Task: estimate the TASK result for an O vacancy near the interface of SiO2 on GaN(1-100) (2.3 Å into the amorphous SiO2 from interface 1, at a site bonded to 2 Si) (remark: one site in one model; shallow levels aren't counted).
Answer: lowest-energy charge state with the Fermi level at the GaN valence band edge 2 e and stable charge q at the GaN conduction-band edge Fermi level position 0.00 e